compound	symmetry	case	method	remark	result
Si(001)–Si₄O₅N₂ interface	-	Si atom (bonded to 4 O at 1.61 to 1.62 Å; 3.9 Å into the amorphous Si4O5N2 from the interface) in a stack	PBEsol ΔSCF on HSE06 geometries	atoms' shifts narrowly missed their lab check; one small model of the interface; the frozen core made Si's shifts 12% too large in test molecules; includes this model's interface dipole	Si 2p binding energy shift relative to the average inside the Si layer 3.76 eV; Si 2p binding-energy shift in the initial-state approximation, referenced to the mean line inside the silicon 1.56 eV; core-hole screening contribution to the Si 2p shift with respect to the average line inside the elemental silicon 2.20 eV
m-HfO₂	-	nitrogen interstitial, total magnetic moment 0 μB for q = +1 and 1 μB for q = 0, metastable configuration at q = 0	HSE06	depends on the cell's size	(+1/0) thermodynamic transition level above the valence band edge 5.55 eV; (+1/0) thermodynamic transition level below the conduction band edge 0.17 eV
wurtzite BeO	P6₃mc	indium on the beryllium site, direction-averaged, q = -1, n_def = 1e20 cm⁻³, carrier-phonon scattering not included	PBEsol (partly with r2SCAN force constants) + T-matrix and Boltzmann transport	the same calculation in r2SCAN missed its lab check on dopants that give free carriers; the defect's scattering is probably a little low; from a small supercell, whose images affect the defect strongly	lattice contribution to thermal conductivity at 300 K including boundary scattering with L_b = 20 nm 36.7 W/m-K; lattice contribution to thermal conductivity at 300 K including boundary scattering with L_b = 100 nm 66.1 W/m-K; lattice contribution to thermal conductivity at 300 K including boundary scattering with L_b = 1000 nm 89.2 W/m-K
aqueous half-reaction [Cu(OH)4]⁻ + e⁻ ⇌ [Cu(OH)4]²⁻	-	-	r2SCAN-D4/SMD//B3LYP-D4 with 12 explicit outer waters	the method's mean absolute error on like measurements is 0.30 V	standard potential E° vs. SHE 0.67 V
amorphous mixed oxide of indium, gallium and zinc in the atomic proportions 2:1:1	-	In atom (bonded to 6 O; 2.56 Å from the defect) at an O vacancy (charge +2; the missing O was bonded to 3 In and 1 Zn; nearest metals In at 2.2 Å, In at 2.6 Å, Zn at 2.7 Å, In at 2.7 Å and In at 3.3 Å)	r2SCAN	not checked against measurements; a learned potential made the glass; includes a lasting rearrangement of the glass; without the cell's charged background, about 0.2 eV higher per unit of positive charge; with the core hole its sign may differ	initial-state In 1s core-level shift (CLS) from the mean In binding energy in the defect-free film 0.76 eV; In 1s binding energy shift in the initial-state approximation, relative to the same atom without the defect 0.26 eV
bare Ir(111)	-	reaction Cl* + AlMe2* → AlMe2Cl (ligand's removal by a reducing agent's fragment; following AlMe2Cl → AlMe2* + Cl*; the grafted Al is bonded to three Ir of the surface), 1.02 nm² cell	RPBE//r2SCAN+rVV10	not checked against measurements	activation energy barrier (E_a) 0.04 eV; backward barrier from the adsorbed products 0.28 eV; overall energy barrier including desorption (largest rise from any state to a later one) 0.68 eV
AlNi	Pm3̄m	Nᵢ migration	RPBE + harmonic transition-state theory on rescaled r2SCAN geometries and vibrations	not checked against measurements	base-10 logarithm of the diffusivity D (m²/s) at 100 °C -11.3; base-10 logarithm of the diffusivity D (m²/s) at 400 °C -9.3; base-10 logarithm of the diffusivity D (m²/s) at 800 °C -8.4; activation energy for diffusion from the Arrhenius slope at 400 °C 0.33 eV; log₁₀ of the diffusivity prefactor in m²/s at 400 °C -6.8
(111) surface of platinum carrying 3.7 F per nm² on the terrace	-	etch step *PtF + *F → PtF2(g) (the Pt is an adatom, and takes F from the terrace), A = 1.07 nm² per surface cell	transition-state theory on rev-vdW-DF2//r2SCAN+rVV10	not checked against measurements; a higher saddle may lie on the way; its electronic state is in doubt; the products lie above the transition state	log10 of the rate constant for crossing the barrier (in s⁻¹) at 25 °C 7.7; log10 of the rate constant for crossing the barrier (in s⁻¹) at 250 °C 9.6; log10 of the rate constant for crossing the barrier (in s⁻¹) at 600 °C 10.6
beta-Si3N4	P63/m	Si on N's site next to a vacancy of N, on the N site with 3 Si neighbours at a mean 1.74 Å and the N site with 3 Si neighbours at a mean 1.74 Å, net spin 0 μB at charge -2 and 1 μB at charge -3	DD-r2SCAN	such values missed their lab check	free-to-bound emission linewidth at 0 K (hole capture in charge state -3) 0.55 eV
GaN:Te (P6_3mc, N_Te = 6.1×10²⁰ cm⁻³, substitutional on 1.39% of the N sublattice)	-	periodically repeated neutral dopants, lattice constants fixed at the undoped r2SCAN values, no SOC	r2SCAN	not checked against measurements	number of conduction-band electrons per donor 1
Si	-	tantalum interstitial, charge 0, spin 1/2, about C3v symmetry, nucleus: Ta with 10 Si at 2.45 to 2.81 Å, part of the defect and with the most spin	HSE06	transition-metal guests' couplings missed their lab check; sensitive to the k-mesh; much of the isotropic part may be the PAW potential's error; the PAW potential made test molecules' isotropic parts too large; rough, as it's sensitive to the k-mesh; the orbital term is left out, and may be large; the isotropic part lacks core polarization; in a test radical the isotropic part was over 25% off the all-electron value	¹⁸¹Ta isotropic hyperfine constant a -73.4 MHz
CHCNH₂(ads) on NiSi(111) with Ni/Si termination	-	-	detailed balance with unit sticking on optB88-vdW//rev-vdW-DF2	the same calculation in rev-vdW-DF2 missed its lab check on binding energies	log10(k_des/s⁻¹) at 200 °C -14.1; log10(k_des/s⁻¹) at 300 °C -8.4; log10(k_des/s⁻¹) at 400 °C -4.5